| formula | space group | system | functional | result |
|---|---|---|---|---|
| intermetallic Li$_2$CoNiAl$_4$ | P4/mmm | face: (0 0 1) | a learned potential, on slabs that it relaxed and DFT didn't | Wulff-averaged surface energy from slabs optimized by a machine learning interatomic potential without DFT relaxation 1.35 J/m²; fractional contribution of the dominant facet family to the Wulff surface area, using MLFF-relaxed rather than DFT-relaxed slabs 37 %; equilibrium morphology flatness from MLFF-optimised slabs without DFT re-optimisation 1.19; Wulff shape elongation (MLIP-relaxed slabs, no DFT relaxation) 1; Wulff shape sphericity (MLIP-relaxed slabs, no DFT relaxation) 0.92; proportion of the equilibrium habit covered by {001} faces, based on MLP-relaxed slabs without DFT re-relaxation 17 % |
| copper selenophosphate (Cu$_3$PSe$_4$) | P$\bar{4}$3m | - | a learned potential, on slabs that it relaxed and DFT didn't | Wulff-averaged surface energy from slabs optimized by a machine learning interatomic potential without DFT relaxation 0.40 J/m²; fractional contribution of the dominant facet family to the Wulff surface area, using MLFF-relaxed rather than DFT-relaxed slabs 72 %; equilibrium morphology flatness from MLFF-optimised slabs without DFT re-optimisation 1; Wulff shape elongation (MLIP-relaxed slabs, no DFT relaxation) 1; Wulff shape sphericity (MLIP-relaxed slabs, no DFT relaxation) 0.90 |
| calcium bismuth tungsten oxide (Ca$_4$Bi$_4$WO$_{13}$) | P4/m | - | a learned potential, on slabs that it relaxed and DFT didn't | Wulff-averaged surface energy from slabs optimized by a machine learning interatomic potential without DFT relaxation 0.29 J/m²; fractional contribution of the dominant facet family to the Wulff surface area, using MLFF-relaxed rather than DFT-relaxed slabs 69 %; equilibrium morphology flatness from MLFF-optimised slabs without DFT re-optimisation 1; Wulff shape elongation (MLIP-relaxed slabs, no DFT relaxation) 1.64; Wulff shape sphericity (MLIP-relaxed slabs, no DFT relaxation) 0.85 |
| strontium vanadium oxide (Sr$_{10}$V$_6$O$_{25}$) | P$\bar{6}$ | - | a learned potential, on slabs that it relaxed and DFT didn't | Wulff-averaged surface energy from slabs optimized by a machine learning interatomic potential without DFT relaxation 0.83 J/m²; fractional contribution of the dominant facet family to the Wulff surface area, using MLFF-relaxed rather than DFT-relaxed slabs 42 %; equilibrium morphology flatness from MLFF-optimised slabs without DFT re-optimisation 1; Wulff shape elongation (MLIP-relaxed slabs, no DFT relaxation) 1.02; Wulff shape sphericity (MLIP-relaxed slabs, no DFT relaxation) 0.96 |
| thallium titanium oxide (Tl$_2$Ti$_4$O$_9$) | C2/m | - | a learned potential, on slabs that it relaxed and DFT didn't | Wulff-averaged surface energy from slabs optimized by a machine learning interatomic potential without DFT relaxation 0.45 J/m²; fractional contribution of the dominant facet family to the Wulff surface area, using MLFF-relaxed rather than DFT-relaxed slabs 60 %; equilibrium morphology flatness from MLFF-optimised slabs without DFT re-optimisation 2.91; Wulff shape elongation (MLIP-relaxed slabs, no DFT relaxation) 1.22; Wulff shape sphericity (MLIP-relaxed slabs, no DFT relaxation) 0.70 |
| K2BeF4 | Pnma | - | a learned potential, on slabs that it relaxed and DFT didn't | Wulff-averaged surface energy from slabs optimized by a machine learning interatomic potential without DFT relaxation 0.40 J/m²; fractional contribution of the dominant facet family to the Wulff surface area, using MLFF-relaxed rather than DFT-relaxed slabs 23 %; equilibrium morphology flatness from MLFF-optimised slabs without DFT re-optimisation 1.08; Wulff shape elongation (MLIP-relaxed slabs, no DFT relaxation) 1; Wulff shape sphericity (MLIP-relaxed slabs, no DFT relaxation) 0.95 |
| Sr3VO5 | P4/ncc | - | a learned potential, on slabs that it relaxed and DFT didn't | Wulff-averaged surface energy from slabs optimized by a machine learning interatomic potential without DFT relaxation 1.01 J/m²; fractional contribution of the dominant facet family to the Wulff surface area, using MLFF-relaxed rather than DFT-relaxed slabs 43 %; equilibrium morphology flatness from MLFF-optimised slabs without DFT re-optimisation 1; Wulff shape elongation (MLIP-relaxed slabs, no DFT relaxation) 1.16; Wulff shape sphericity (MLIP-relaxed slabs, no DFT relaxation) 0.96 |
| gallium germanide (GaGe$_3$) | I$\bar{4}$2d | face: (0 0 1) | a learned potential, on slabs that it relaxed and DFT didn't | Wulff-averaged surface energy from slabs optimized by a machine learning interatomic potential without DFT relaxation 0.68 J/m²; fractional contribution of the dominant facet family to the Wulff surface area, using MLFF-relaxed rather than DFT-relaxed slabs 86 %; equilibrium morphology flatness from MLFF-optimised slabs without DFT re-optimisation 1.02; Wulff shape elongation (MLIP-relaxed slabs, no DFT relaxation) 1; Wulff shape sphericity (MLIP-relaxed slabs, no DFT relaxation) 0.89; proportion of the equilibrium habit covered by {001} faces, based on MLP-relaxed slabs without DFT re-relaxation 5 % |
| strontium bismuth oxide (SrBi$_2$O$_4$) | P2$_1$/m | - | a learned potential, on slabs that it relaxed and DFT didn't | Wulff-averaged surface energy from slabs optimized by a machine learning interatomic potential without DFT relaxation 0.33 J/m²; fractional contribution of the dominant facet family to the Wulff surface area, using MLFF-relaxed rather than DFT-relaxed slabs 52 %; equilibrium morphology flatness from MLFF-optimised slabs without DFT re-optimisation 1.94; Wulff shape elongation (MLIP-relaxed slabs, no DFT relaxation) 1.12; Wulff shape sphericity (MLIP-relaxed slabs, no DFT relaxation) 0.79 |
| Cs2V3Sn2Sb3 | R-3m | - | a learned potential, on slabs that it relaxed and DFT didn't | Wulff-averaged surface energy from slabs optimized by a machine learning interatomic potential without DFT relaxation 0.31 J/m²; fractional contribution of the dominant facet family to the Wulff surface area, using MLFF-relaxed rather than DFT-relaxed slabs 70 %; equilibrium morphology flatness from MLFF-optimised slabs without DFT re-optimisation 4.43; Wulff shape elongation (MLIP-relaxed slabs, no DFT relaxation) 1; Wulff shape sphericity (MLIP-relaxed slabs, no DFT relaxation) 0.64 |
| strontium nickelate (SrNiO$_3$) | Pnma | - | a learned potential, on slabs that it relaxed and DFT didn't | Wulff-averaged surface energy from slabs optimized by a machine learning interatomic potential without DFT relaxation 1.08 J/m²; fractional contribution of the dominant facet family to the Wulff surface area, using MLFF-relaxed rather than DFT-relaxed slabs 46 %; equilibrium morphology flatness from MLFF-optimised slabs without DFT re-optimisation 1.07; Wulff shape elongation (MLIP-relaxed slabs, no DFT relaxation) 2.12; Wulff shape sphericity (MLIP-relaxed slabs, no DFT relaxation) 0.86 |
| intermetallic TiVCoHg | P4/nmm | - | a learned potential, on slabs that it relaxed and DFT didn't | Wulff-averaged surface energy from slabs optimized by a machine learning interatomic potential without DFT relaxation 1.63 J/m²; fractional contribution of the dominant facet family to the Wulff surface area, using MLFF-relaxed rather than DFT-relaxed slabs 41 %; equilibrium morphology flatness from MLFF-optimised slabs without DFT re-optimisation 1.66; Wulff shape elongation (MLIP-relaxed slabs, no DFT relaxation) 1; Wulff shape sphericity (MLIP-relaxed slabs, no DFT relaxation) 0.89 |
| In4SbP3 | P-43m | - | a learned potential, on slabs that it relaxed and DFT didn't | Wulff-averaged surface energy from slabs optimized by a machine learning interatomic potential without DFT relaxation 0.75 J/m²; fractional contribution of the dominant facet family to the Wulff surface area, using MLFF-relaxed rather than DFT-relaxed slabs 93 %; equilibrium morphology flatness from MLFF-optimised slabs without DFT re-optimisation 1; Wulff shape elongation (MLIP-relaxed slabs, no DFT relaxation) 1; Wulff shape sphericity (MLIP-relaxed slabs, no DFT relaxation) 0.92 |
| Ge$_{20}$Sb$_3$I$_4$ | Pm$\bar{3}$n | face: (1 0 0) | a learned potential, on slabs that it relaxed and DFT didn't | Wulff-averaged surface energy from slabs optimized by a machine learning interatomic potential without DFT relaxation 0.72 J/m²; fractional contribution of the dominant facet family to the Wulff surface area, using MLFF-relaxed rather than DFT-relaxed slabs 77 %; equilibrium morphology flatness from MLFF-optimised slabs without DFT re-optimisation 1; Wulff shape elongation (MLIP-relaxed slabs, no DFT relaxation) 1; Wulff shape sphericity (MLIP-relaxed slabs, no DFT relaxation) 0.91; proportion of the equilibrium habit covered by {100} faces, based on MLP-relaxed slabs without DFT re-relaxation 20 % |
| Li2La3C | I4/mmm | face: (0 0 1) | a learned potential, on slabs that it relaxed and DFT didn't | Wulff-averaged surface energy from slabs optimized by a machine learning interatomic potential without DFT relaxation 0.45 J/m²; fractional contribution of the dominant facet family to the Wulff surface area, using MLFF-relaxed rather than DFT-relaxed slabs 37 %; equilibrium morphology flatness from MLFF-optimised slabs without DFT re-optimisation 1.53; Wulff shape elongation (MLIP-relaxed slabs, no DFT relaxation) 1; Wulff shape sphericity (MLIP-relaxed slabs, no DFT relaxation) 0.88; proportion of the equilibrium habit covered by {001} faces, based on MLP-relaxed slabs without DFT re-relaxation 37 % |
| hafnium indium boride (Hf$_3$In$_2$B$_4$) | P$\bar{3}$m1 | - | a learned potential, on slabs that it relaxed and DFT didn't | Wulff-averaged surface energy from slabs optimized by a machine learning interatomic potential without DFT relaxation 1.27 J/m²; fractional contribution of the dominant facet family to the Wulff surface area, using MLFF-relaxed rather than DFT-relaxed slabs 61 %; equilibrium morphology flatness from MLFF-optimised slabs without DFT re-optimisation 3.22; Wulff shape elongation (MLIP-relaxed slabs, no DFT relaxation) 1; Wulff shape sphericity (MLIP-relaxed slabs, no DFT relaxation) 0.73 |
| intermetallic Fe$_2$RuHg | P4$_2$/mcm | - | a learned potential, on slabs that it relaxed and DFT didn't | Wulff-averaged surface energy from slabs optimized by a machine learning interatomic potential without DFT relaxation 1.50 J/m²; fractional contribution of the dominant facet family to the Wulff surface area, using MLFF-relaxed rather than DFT-relaxed slabs 52 %; equilibrium morphology flatness from MLFF-optimised slabs without DFT re-optimisation 1; Wulff shape elongation (MLIP-relaxed slabs, no DFT relaxation) 1.28; Wulff shape sphericity (MLIP-relaxed slabs, no DFT relaxation) 0.91 |
| lithium holmium iridium boride (Li$_7$Ho$_2$Ir$_4$B$_6$) | P4/mbm | face: (0 0 1) | a learned potential, on slabs that it relaxed and DFT didn't | Wulff-averaged surface energy from slabs optimized by a machine learning interatomic potential without DFT relaxation 1.18 J/m²; fractional contribution of the dominant facet family to the Wulff surface area, using MLFF-relaxed rather than DFT-relaxed slabs 35 %; equilibrium morphology flatness from MLFF-optimised slabs without DFT re-optimisation 1; Wulff shape elongation (MLIP-relaxed slabs, no DFT relaxation) 1.09; Wulff shape sphericity (MLIP-relaxed slabs, no DFT relaxation) 0.94; proportion of the equilibrium habit covered by {001} faces, based on MLP-relaxed slabs without DFT re-relaxation 0.00 % |
| intermetallic ScWMo$_2$ | P4/nmm | - | a learned potential, on slabs that it relaxed and DFT didn't | Wulff-averaged surface energy from slabs optimized by a machine learning interatomic potential without DFT relaxation 1.92 J/m²; fractional contribution of the dominant facet family to the Wulff surface area, using MLFF-relaxed rather than DFT-relaxed slabs 53 %; equilibrium morphology flatness from MLFF-optimised slabs without DFT re-optimisation 2.35; Wulff shape elongation (MLIP-relaxed slabs, no DFT relaxation) 1; Wulff shape sphericity (MLIP-relaxed slabs, no DFT relaxation) 0.80 |
| sodium gadolinium osmium silicide (NaGdOs$_3$Si$_3$) | P4/nmm | - | a learned potential, on slabs that it relaxed and DFT didn't | Wulff-averaged surface energy from slabs optimized by a machine learning interatomic potential without DFT relaxation 0.79 J/m²; fractional contribution of the dominant facet family to the Wulff surface area, using MLFF-relaxed rather than DFT-relaxed slabs 76 %; equilibrium morphology flatness from MLFF-optimised slabs without DFT re-optimisation 6.15; Wulff shape elongation (MLIP-relaxed slabs, no DFT relaxation) 1; Wulff shape sphericity (MLIP-relaxed slabs, no DFT relaxation) 0.57 |
| RbAl3Sn2As6 | I-4m2 | - | a learned potential, on slabs that it relaxed and DFT didn't | Wulff-averaged surface energy from slabs optimized by a machine learning interatomic potential without DFT relaxation 0.57 J/m²; fractional contribution of the dominant facet family to the Wulff surface area, using MLFF-relaxed rather than DFT-relaxed slabs 37 %; equilibrium morphology flatness from MLFF-optimised slabs without DFT re-optimisation 1.5; Wulff shape elongation (MLIP-relaxed slabs, no DFT relaxation) 1; Wulff shape sphericity (MLIP-relaxed slabs, no DFT relaxation) 0.90 |
| intermetallic Ta$_7$Al | Im$\bar{3}$m | - | a learned potential, on slabs that it relaxed and DFT didn't | Wulff-averaged surface energy from slabs optimized by a machine learning interatomic potential without DFT relaxation 2.88 J/m²; fractional contribution of the dominant facet family to the Wulff surface area, using MLFF-relaxed rather than DFT-relaxed slabs 52 %; equilibrium morphology flatness from MLFF-optimised slabs without DFT re-optimisation 1; Wulff shape elongation (MLIP-relaxed slabs, no DFT relaxation) 1; Wulff shape sphericity (MLIP-relaxed slabs, no DFT relaxation) 0.97 |
| titanium monotelluride (TiTe) | P$\bar{6}$m2 | face: (0 0 1) | a learned potential, on slabs that it relaxed and DFT didn't | Wulff-averaged surface energy from slabs optimized by a machine learning interatomic potential without DFT relaxation 0.97 J/m²; fractional contribution of the dominant facet family to the Wulff surface area, using MLFF-relaxed rather than DFT-relaxed slabs 52 %; equilibrium morphology flatness from MLFF-optimised slabs without DFT re-optimisation 1; Wulff shape elongation (MLIP-relaxed slabs, no DFT relaxation) 1.57; Wulff shape sphericity (MLIP-relaxed slabs, no DFT relaxation) 0.94; proportion of the equilibrium habit covered by {001} faces, based on MLP-relaxed slabs without DFT re-relaxation 0.00 % |
| Sc$_5$SbSe$_5$ | C2/m | - | a learned potential, on slabs that it relaxed and DFT didn't | Wulff-averaged surface energy from slabs optimized by a machine learning interatomic potential without DFT relaxation 0.65 J/m²; fractional contribution of the dominant facet family to the Wulff surface area, using MLFF-relaxed rather than DFT-relaxed slabs 36 %; equilibrium morphology flatness from MLFF-optimised slabs without DFT re-optimisation 1.14; Wulff shape elongation (MLIP-relaxed slabs, no DFT relaxation) 1.03; Wulff shape sphericity (MLIP-relaxed slabs, no DFT relaxation) 0.81 |
| Fe2TcIn | I4/mmm | - | a learned potential, on slabs that it relaxed and DFT didn't | Wulff-averaged surface energy from slabs optimized by a machine learning interatomic potential without DFT relaxation 1.77 J/m²; fractional contribution of the dominant facet family to the Wulff surface area, using MLFF-relaxed rather than DFT-relaxed slabs 43 %; equilibrium morphology flatness from MLFF-optimised slabs without DFT re-optimisation 1.71; Wulff shape elongation (MLIP-relaxed slabs, no DFT relaxation) 1; Wulff shape sphericity (MLIP-relaxed slabs, no DFT relaxation) 0.88 |
| gallium chromium oxide (Ga$_3$CrO$_6$) | P2$_1$/m | - | a learned potential, on slabs that it relaxed and DFT didn't | Wulff-averaged surface energy from slabs optimized by a machine learning interatomic potential without DFT relaxation 1.13 J/m²; fractional contribution of the dominant facet family to the Wulff surface area, using MLFF-relaxed rather than DFT-relaxed slabs 44 %; equilibrium morphology flatness from MLFF-optimised slabs without DFT re-optimisation 1.61; Wulff shape elongation (MLIP-relaxed slabs, no DFT relaxation) 1.19; Wulff shape sphericity (MLIP-relaxed slabs, no DFT relaxation) 0.81 |
| NaLiSiB3 | R-3m | - | a learned potential, on slabs that it relaxed and DFT didn't | Wulff-averaged surface energy from slabs optimized by a machine learning interatomic potential without DFT relaxation 0.69 J/m²; fractional contribution of the dominant facet family to the Wulff surface area, using MLFF-relaxed rather than DFT-relaxed slabs 67 %; equilibrium morphology flatness from MLFF-optimised slabs without DFT re-optimisation 4; Wulff shape elongation (MLIP-relaxed slabs, no DFT relaxation) 1; Wulff shape sphericity (MLIP-relaxed slabs, no DFT relaxation) 0.67 |
| Ti6C5Sb | R3m | - | a learned potential, on slabs that it relaxed and DFT didn't | Wulff-averaged surface energy from slabs optimized by a machine learning interatomic potential without DFT relaxation 1.62 J/m²; fractional contribution of the dominant facet family to the Wulff surface area, using MLFF-relaxed rather than DFT-relaxed slabs 55 %; equilibrium morphology flatness from MLFF-optimised slabs without DFT re-optimisation 1.75; Wulff shape elongation (MLIP-relaxed slabs, no DFT relaxation) 1; Wulff shape sphericity (MLIP-relaxed slabs, no DFT relaxation) 0.81 |
| KLi$_2$Sr$_4$Si$_2$Cl$_3$ | R$\bar{3}$m | - | a learned potential, on slabs that it relaxed and DFT didn't | Wulff-averaged surface energy from slabs optimized by a machine learning interatomic potential without DFT relaxation 0.51 J/m²; fractional contribution of the dominant facet family to the Wulff surface area, using MLFF-relaxed rather than DFT-relaxed slabs 35 %; equilibrium morphology flatness from MLFF-optimised slabs without DFT re-optimisation 1.58; Wulff shape elongation (MLIP-relaxed slabs, no DFT relaxation) 1; Wulff shape sphericity (MLIP-relaxed slabs, no DFT relaxation) 0.90 |
| nickel iron telluride (NiFe$_4$Te$_4$) | I4/m | - | a learned potential, on slabs that it relaxed and DFT didn't | Wulff-averaged surface energy from slabs optimized by a machine learning interatomic potential without DFT relaxation 0.50 J/m²; fractional contribution of the dominant facet family to the Wulff surface area, using MLFF-relaxed rather than DFT-relaxed slabs 65 %; equilibrium morphology flatness from MLFF-optimised slabs without DFT re-optimisation 1; Wulff shape elongation (MLIP-relaxed slabs, no DFT relaxation) 2.18; Wulff shape sphericity (MLIP-relaxed slabs, no DFT relaxation) 0.84 |
| lithium lanthanum iodide (LiLa$_2$I$_3$) | I4/mmm | face: (0 0 1) | a learned potential, on slabs that it relaxed and DFT didn't | Wulff-averaged surface energy from slabs optimized by a machine learning interatomic potential without DFT relaxation 0.32 J/m²; fractional contribution of the dominant facet family to the Wulff surface area, using MLFF-relaxed rather than DFT-relaxed slabs 44 %; equilibrium morphology flatness from MLFF-optimised slabs without DFT re-optimisation 2; Wulff shape elongation (MLIP-relaxed slabs, no DFT relaxation) 1; Wulff shape sphericity (MLIP-relaxed slabs, no DFT relaxation) 0.85; proportion of the equilibrium habit covered by {001} faces, based on MLP-relaxed slabs without DFT re-relaxation 40 % |
| intermetallic BaLa$_{11}$ | P$\bar{3}$m1 | - | a learned potential, on slabs that it relaxed and DFT didn't | Wulff-averaged surface energy from slabs optimized by a machine learning interatomic potential without DFT relaxation 0.74 J/m²; fractional contribution of the dominant facet family to the Wulff surface area, using MLFF-relaxed rather than DFT-relaxed slabs 39 %; equilibrium morphology flatness from MLFF-optimised slabs without DFT re-optimisation 1.54; Wulff shape elongation (MLIP-relaxed slabs, no DFT relaxation) 1; Wulff shape sphericity (MLIP-relaxed slabs, no DFT relaxation) 0.89 |